Compound	Symmetry	Functional	Result	measured
Ca4Mg2Sb2S3	P-3m1	hybrid DFT (HSE06)	theoretical least direct gap 2.15 eV; theoretical band gap with spin-orbit coupling 1.18 eV	-
Bi4Si3O11(O2)	C2	hybrid DFT (HSE06)	theoretical least direct gap 4.92 eV; theoretical band gap with spin-orbit coupling 4.41 eV; density 6.43 g/cm³; energy above competing phases 89 meV/atom	-
SnIr2TeS2	P21	hybrid DFT (HSE06)	theoretical least direct gap 1.08 eV	-
Bi2Ge4O11	P42/m	hybrid DFT (HSE06)	theoretical least direct gap 4.71 eV	-
Tl3LuInAlCl18	P21212	hybrid DFT (HSE06)	theoretical least direct gap 2.55 eV; theoretical band gap with spin-orbit coupling 2.49 eV	-
SrAg2O2	I41/amd	hybrid DFT (HSE06)	theoretical least direct gap 2.66 eV; theoretical band gap with spin-orbit coupling 2.64 eV	-
Cs2CaSiO4	Pca21	hybrid DFT (HSE06)	theoretical least direct gap 5.44 eV	-
Na2ZnNiO4	P2/c	r²SCANh	theoretical least direct gap 2.30 eV; density 4.90 g/cm³; energy above competing phases -12 meV/atom	-
CaAg3F6	Cmmm	hybrid DFT (HSE06)	theoretical least direct gap 1.53 eV	-
rock-salt BaO	Fm-3m	r²SCAN0	theoretical least direct gap 4.23 eV; density 6.06 g/cm³; energy above competing phases -532 meV/atom	smallest direct gap = 3.98 eV (NaCl type, single crystal, 2 K, direct gap at X point), density = 5.992 g/cm³ (rock salt, 298 K, X-ray density)
Zn4TiW3O12	Cm	DFT (r2SCAN)	theoretical least direct gap 1.73 eV	-
Na2Sc2SnS6	C2/m	hybrid DFT (HSE06)	theoretical least direct gap 2.58 eV; theoretical band gap with spin-orbit coupling 2.14 eV	-